PbSeS (#46) was studied in HSE06 (remark: doubtful: it includes the strain energy of another functional's geometry), where its enthalpy of mixing ΔH_mix from the I4/mcm end members PbSe2 and PbS2 equals 19.22 meV/atom.